sphalerite (ZnS), point defect Ga_Zn | r²SCAN (remark: this charge state isn't settled) | nearest-neighbour distance d_NN of Ga (neighbour: S), charge +1: 2.29 Å | Ga off-site displacement, q = +1: 0.01 Å | nearest-neighbour distance d_NN of Ga (neighbour: S), charge 0: 2.45 Å | Ga off-site displacement, q = 0: 0.11 Å | nearest-neighbour distance d_NN of Ga (neighbour: S), charge -1: 2.48 Å | Ga off-site displacement, q = -1: 1.37 Å